- V2C (divanadium carbide) (Pbcn): LDA density 6.08 g/cm³, energy above competing phases -28 meV/atom, states at Fermi level 0.52 per eV per atom; vs observed: V2C (phase not stated): density 5.665 g/cm³ (X-ray)
- Zr63Zn (Im-3m): r²SCAN density 6.54 g/cm³, energy above competing phases 109 meV/atom, cohesive energy 5.53 eV/atom, states at Fermi level 1.44 per eV per atom
- β-TiCu4, no spin: r²SCAN density 8.13 g/cm³, cohesive energy 4.14 eV/atom, states at Fermi level 0.461 per eV per atom
- TiCoNi2 (Amm2): PBEsol density 8.30 g/cm³, energy above competing phases 18 meV/atom, states at Fermi level 0.75 per eV per atom